When the reaction ZrCl4 → ZrCl3* + Cl* at a full inhibitor layer of aniline (bound by aniline → C6H6N* + ½ H2; 4.5 per nm²) on bare TiN(100) (1.78 nm² cell) is calculated with r²SCAN+rVV10 (remark: other bonds change too; the inhibitors move aside, over an unknown barrier), the net Bader charge of the reacting Zr atom at the TS is 2.27 e and the net Bader charge of the reacting Cl atom at the TS is -0.70 e.